First-principles data

Crystal & Space group & Theory & Result \\
\hline
TaWAs4 & Cm & rev-vdW-DF2 & net magnetic moment 0.00 μB/atom \\
Ta5SeS & I4mm & r²SCAN & net magnetic moment 0.00 μB/atom \\
Ge3Y4 & I-43d, no. 220 & HSE06 with spin-orbit coupling & band gap by HSE06 with spin-orbit coupling 0.00 eV \\
AsMg & F-43m, no. 216 & r²SCAN+rVV10 & formation energy -0.08 eV/atom \\